First-principles data

compound, system, functional, remark, "O 1s binding energy shift in the initial-state approximation, relative to the O mean in the pristine film [eV]", initial-state O 1s core-level binding energy shift relative to the same atom in the defect-free structure [eV]
amorphous indium-gallium oxide (1:2 In:Ga), "O atom (bonded to 1 In and 2 Ga; 2.71 Å from the defect) at an O vacancy holding one H (charge +1; as H on metal; the missing O was bonded to 4 Ga; nearest metals Ga at 1.8 Å, Ga at 2.0 Å, Ga at 2.2 Å, Ga at 2.2 Å and Ga at 3.3 Å)", r²SCAN, "not checked against measurements; a learned potential made the glass; without the cell's charged background, about 0.2 eV higher per unit of positive charge; with the core hole its sign may differ", 0.22, -0.16